Simulation summary

* (0001)-oriented hexagonal LiBeSb surface [No. 186]: r²SCAN+rVV10 surface energy 0.65 J/m2
* orthorhombic BiZrNbO6 [No. 33]: HSEsol electronic permittivity 5.27, lowest optical vibration at Γ 29 cm⁻¹, highest vibration at Γ, with the longitudinal shift 859 cm⁻¹